Simulation summary

Q: What does r2SCAN meta-GGA give for Ca2SnGeP4 [I-4]?
A: The electron effective mass is 1.19 m_0.

Q: What does DFT (PBEsol) give for Ni₂PdHfGe₂ [P4mm, #99] ((001) plane strained biaxially by +2%)?
A: The computed E_gap is 0.0 eV.